In the lab, P (black phosphorus, Cmce) shows a band gap of 2.05 eV (monolayer, scanning tunnelling microscopy). When a nanosheet of P (elemental phosphorus) (P-3m1) (2L) is calculated with LDA (VWN), the calculated smallest direct gap is 1.608 eV. We ran sX-LDA on the (110) face of BaPo (barium polonide) (Fm-3m) (t_film = 10.0 Å) and found that its calculated smallest direct gap is 1.680 eV.